Computed values

DFT-LDA gives Pd5Pt3Se8 (space group P1) (remark: doubtful: it includes the strain energy of another functional's geometry) a ΔH_f of -0.30 eV/atom.
DFT-LDA predicts that La4Y2O9 (space group C2/m) (remark: doubtful: it includes the strain energy of another functional's geometry) has a ΔH_f of -3.82 eV/atom.
GGA-PBE gives In3Al3N4P2 (space group P3m1) a ΔH_f of -0.24 eV/atom.
DFT-LDA predicts that 1T-VTe2 (space group P-3m1) (remark: doubtful: it includes the strain energy of another functional's geometry) has a ΔH_f of -0.30 eV/atom.